Calculated properties

According to HSE06 on r2SCAN geometries, an O atom (bonded to 2 Ga and 1 Zn; 2.97 Å from the defect) at an O vacancy holding two H (charge 0; as two H on metals; the missing O was bonded to 2 In and 1 Ga; nearest metals Ga at 1.9 Å, In at 2.0 Å, In at 2.5 Å, Zn at 3.1 Å and Ga at 3.4 Å) in amorphous InGaZnO₄ quenched at 3 K/ps (remark: such values missed their lab check; a learned potential made the glass) has a ¹⁷O C_Q of 5.03 MHz.

At the LAK on r2SCAN geometries level, an O atom (bonded to 2 In, 1 Ga and 1 Zn; to 2 In and 1 Ga without the defect; 3.46 Å from the defect) at an O vacancy holding one H (charge -1; as H on metal; the missing O was bonded to 2 In and 2 Zn; nearest metals In at 2.1 Å, Zn at 2.2 Å, Zn at 2.3 Å, In at 2.4 Å and In at 2.8 Å) in amorphous In-Ga-Zn oxide (In:Ga:Zn = 4:2:3) (remark: such values missed their lab check; a learned potential made the glass; it may ionize in a larger cell; metals trap two of the electrons, and in HSE06 such forms are almost never as stable as charge +1) shows a ¹⁷O C_Q of -2.21 MHz.

According to HSE06 on r2SCAN geometries, an O atom (bonded to 2 Ga and 2 Zn; 3.24 Å from the defect) at interstitial H (charge +1; as a hydroxyl; nearest metals Zn at 2.4 Å, Ga at 2.5 Å, Zn at 2.7 Å, Zn at 2.7 Å and Zn at 2.7 Å) in amorphous indium gallium zinc oxide with an atomic ratio of In:Ga:Zn = 1:1:4 (remark: such values missed their lab check; a learned potential made the glass; includes a lasting rearrangement of the glass) has a ¹⁷O C_Q of 3.91 MHz.

At the r²SCAN level, an O atom (bonded to 2 In and 1 Zn; 3.57 Å from the defect) at interstitial H (charge +1; as a hydroxyl; nearest metals In at 2.5 Å, In at 2.6 Å, Zn at 2.7 Å, In at 2.8 Å and Zn at 2.8 Å) in amorphous indium gallium zinc oxide with an atomic ratio of In:Ga:Zn = 1:1:2 (remark: such values missed their lab check; a learned potential made the glass) shows a ¹⁷O C_Q of 6.16 MHz and a quadrupole asymmetry parameter η of 0.12.

According to r²SCAN, an O atom (bonded to 3 Ga; 3.24 Å from the defect) at an O vacancy holding one H (charge -1; as H on metal; the missing O was bonded to 3 Ga; nearest metals Ga at 1.7 Å, Ga at 1.9 Å, Ga at 2.2 Å, Ga at 2.7 Å and Ga at 3.2 Å) in amorphous Ga2O3 (remark: such values missed their lab check; a learned potential made the glass; metals trap two of the electrons, and in HSE06 such forms are almost never as stable as charge +1) has a ¹⁷O C_Q of 4.86 MHz and a quadrupole asymmetry parameter η of 0.49.

At the r2SCAN with semicore states level, an O atom (bonded to 1 In, 1 Ga and 2 Zn at 1.85 to 2.24 Å) in amorphous indium gallium zinc oxide with an atomic ratio of In:Ga:Zn = 1:3:6 (no defects, quench #2) (remark: such values missed their lab check; a learned potential made the glass) shows a ¹⁷O C_Q of -2.08 MHz.

At the HSE06 on r2SCAN geometries level, an O atom (bonded to 2 In and 1 Zn; 2.82 Å from the defect) at an O vacancy holding one H (charge +1; as H on metal; the missing O was bonded to 1 In, 1 Ga and 1 Zn; nearest metals Ga at 1.8 Å, In at 2.3 Å, Zn at 2.6 Å, Ga at 3.3 Å and Zn at 3.5 Å) in amorphous In-Ga-Zn oxide (In:Ga:Zn = 2:1:1) (remark: such values missed their lab check; a learned potential made the glass) shows a ¹⁷O C_Q of 5.28 MHz.

At the HSE06 on r2SCAN geometries level, an O atom (bonded to 3 In at 2.02 to 2.32 Å) in amorphous indium gallium zinc oxide with an atomic ratio of In:Ga:Zn = 2:2:1 (no defects, quench #3) (remark: such values missed their lab check; a learned potential made the glass) shows a ¹⁷O C_Q of 4.72 MHz.

According to LAK on r2SCAN geometries, an O atom (bonded to 4 In; 3.94 Å from the defect) at interstitial H (charge +1; as a hydroxyl; nearest metals In at 2.6 Å, In at 2.6 Å, In at 2.9 Å, In at 3.0 Å and In at 3.2 Å) in In₂O₃ (amorphous) (remark: such values missed their lab check; a learned potential made the glass) has a ¹⁷O C_Q of 1.00 MHz.

According to LAK on r2SCAN geometries, an O atom (bonded to 4 In; 3.03 Å from the defect) at an O vacancy holding one H (charge -1; as H on metal; the missing O was bonded to 3 In; nearest metals Ga at 1.6 Å, In at 2.1 Å, In at 2.1 Å, In at 2.2 Å and In at 3.9 Å) in amorphous indium gallium zinc oxide with an atomic ratio of In:Ga:Zn = 10:1:1 (remark: such values missed their lab check; a learned potential made the glass; it may ionize in a larger cell; metals trap two of the electrons, and in HSE06 such forms are almost never as stable as charge +1) has a ¹⁷O C_Q of 2.65 MHz.

According to LAK on r2SCAN geometries, an O atom (bonded to 2 In and 2 Zn at 1.97 to 2.19 Å) in amorphous indium gallium zinc oxide with an atomic ratio of In:Ga:Zn = 2:1:2 (no defects, quench #1) (remark: such values missed their lab check; a learned potential made the glass) has a ¹⁷O C_Q of -1.97 MHz.

According to r²SCAN, an O atom (bonded to 2 In and 1 Ga; 2.85 Å from the defect) at interstitial H (charge +1; as a hydroxyl; nearest metals Zn at 2.2 Å, Ga at 2.5 Å, Ga at 2.8 Å, Zn at 2.8 Å and In at 3.0 Å) in amorphous indium gallium zinc oxide with an atomic ratio of In:Ga:Zn = 3:1:2 (remark: such values missed their lab check; a learned potential made the glass) has a ¹⁷O C_Q of 4.30 MHz and a quadrupole asymmetry parameter η of 0.22.

According to r²SCAN, an O atom (bonded to 2 In and 1 Ga; to 3 In and 1 Ga without the defect; 2.78 Å from the defect) at interstitial H (charge -1; as a hydroxyl; nearest metals Ga at 2.4 Å, In at 2.4 Å, In at 2.7 Å, Ga at 2.9 Å and In at 2.9 Å) in amorphous indium gallium zinc oxide with an atomic ratio of In:Ga:Zn = 5:1:3 (remark: such values missed their lab check; a learned potential made the glass; the structure isn't a minimum in HSE06; metals trap two of the electrons, and in HSE06 such forms are almost never as stable as charge +1; includes a lasting rearrangement of the glass) has a ¹⁷O C_Q of 5.22 MHz and a quadrupole asymmetry parameter η of 0.30.

According to LAK on r2SCAN geometries, an O atom (bonded to 2 In and 1 Ga at 1.84 to 2.15 Å) (the lower in coupling of 2 such) in amorphous indium gallium zinc oxide with an atomic ratio of In:Ga:Zn = 3:1:1 (no defects, quench #2) (remark: such values missed their lab check; a learned potential made the glass) has a ¹⁷O C_Q of -3.34 MHz.

According to LAK on r2SCAN geometries, an O atom (neighbours Ga at 1.88 Å (which has 4 O), In at 2.06 Å (5 O), Ga at 2.17 Å (4 O); 2.84 Å from the defect) at an O vacancy holding one H (charge +1; as H on metal; the missing O was bonded to 1 In and 2 Ga; nearest metals Ga at 1.8 Å, Ga at 2.2 Å, In at 2.5 Å, Ga at 2.8 Å and In at 3.6 Å) in amorphous In-Ga oxide (In:Ga = 1:1) (remark: such values missed their lab check; a learned potential made the glass) has a ¹⁷O C_Q of 5.02 MHz and a quadrupole asymmetry parameter η of 0.67.

At the r²SCAN level, an O atom (bonded to 2 In and 2 Zn; 3.66 Å from the defect) at an O vacancy holding one H (charge +1; as H on metal; the missing O was bonded to 1 In and 3 Zn; nearest metals Zn at 1.6 Å, Zn at 2.3 Å, In at 2.3 Å, Zn at 2.9 Å and Zn at 3.6 Å) in amorphous oxide of In and Zn in the atomic ratio 1:2 (remark: such values missed their lab check; a learned potential made the glass; includes a lasting rearrangement of the glass) shows a ¹⁷O C_Q of -2.72 MHz and a quadrupole asymmetry parameter η of 0.50.